Computed values

orthorhombic AuTe₂I in Pmma, no. 51, -0.8% uniaxial strain along [010] by r2SCAN (remark: doubtful) => mean density of states in a window of roughly ±0.2 eV centred on EF 0.092 states/eV per atom
Hg5S4Te in I-4m2 by Stillinger-Weber (force field) => compression modulus 61 GPa
monoclinic Fe₆ZnSn in P2/m, no. 10 by PBE => formation enthalpy 0.20 eV per atom
Hf3Al3C5 in P63/mmc, at 2 GPa by PBE => atomic volume 11.9 A^3/atom